Calculated properties

We ran an optimally tuned hybrid (PBE-based, with a spin-orbit correction) on Pb$_{2}$O$_{5}$Se [C2/m, No. 12] and found that its calculated energy difference ΔE$_{g}$ between the smallest direct and fundamental band gaps using the optimally tuned (OT) hybrid is 0.32 eV.

We ran an optimally tuned hybrid (PBE-based, with a spin-orbit correction) on Li2SrGeO4 [I-42m] and found that its calculated energy difference ΔE$_{g}$ between the smallest direct and fundamental band gaps using the optimally tuned (OT) hybrid is 0.03 eV.

We ran an optimally tuned hybrid (PBE-based, with a spin-orbit correction) on magnesium polonide [P6$_{3}$mc, No. 186] and found that its calculated energy difference ΔE$_{g}$ between the smallest direct and fundamental band gaps using the optimally tuned (OT) hybrid is 0.00 eV.

We ran an optimally tuned hybrid (PBE-based) on KBH4 [P42/nmc] and found that its calculated energy difference ΔE$_{g}$ between the smallest direct and fundamental band gaps using the optimally tuned (OT) hybrid is 0.01 eV, its tuned short-range Fock exchange fraction α is 52.6 % and its Wannier spread Ω of the orbital used for tuning is 1.89 Å².

We ran an optimally tuned hybrid (PBE-based) on calcite-type magnesium carbonate and found that its calculated energy difference ΔE$_{g}$ between the smallest direct and fundamental band gaps using the optimally tuned (OT) hybrid is 0.47 eV, its tuned short-range Fock exchange fraction α is 36.5 % and its Wannier spread Ω of the orbital used for tuning is 1.60 Å².

We ran an optimally tuned hybrid (PBE-based, with a spin-orbit correction) on zircon-type NbBO$_{4}$ and found that its calculated energy difference ΔE$_{g}$ between the smallest direct and fundamental band gaps using the optimally tuned (OT) hybrid is 0.03 eV.

We ran an optimally tuned hybrid (PBE-based, with a spin-orbit correction) on NaCl-type silver iodide and found that its calculated energy difference ΔE$_{g}$ between the smallest direct and fundamental band gaps using the optimally tuned (OT) hybrid is 1.68 eV.

When Sr2RhH5 [P4/nmm] is calculated with an optimally tuned hybrid (PBE-based, with a spin-orbit correction), the calculated energy difference ΔE$_{g}$ between the smallest direct and fundamental band gaps using the optimally tuned (OT) hybrid is 0.00 eV.

When orthorhombic cesium lead chloride [Pnma, No. 62] is calculated with an optimally tuned hybrid (PBE-based, with a spin-orbit correction), the calculated energy difference ΔE$_{g}$ between the smallest direct and fundamental band gaps using the optimally tuned (OT) hybrid is 0.00 eV.

We ran an optimally tuned hybrid (PBE-based, with a spin-orbit correction) on Ra$_{2}$TeF$_{2}$ [I4/mmm, No. 139] and found that its calculated energy difference ΔE$_{g}$ between the smallest direct and fundamental band gaps using the optimally tuned (OT) hybrid is 0.00 eV.

We ran an optimally tuned hybrid (PBE-based, with a spin-orbit correction) on Nb$_{2}$KRbO$_{6}$ [Cm, No. 8] and found that its calculated energy difference ΔE$_{g}$ between the smallest direct and fundamental band gaps using the optimally tuned (OT) hybrid is 0.09 eV.

We ran an optimally tuned hybrid (PBE-based, with a spin-orbit correction) on InKTe$_{2}$ [I4/mcm, No. 140] and found that its calculated energy difference ΔE$_{g}$ between the smallest direct and fundamental band gaps using the optimally tuned (OT) hybrid is 0.41 eV.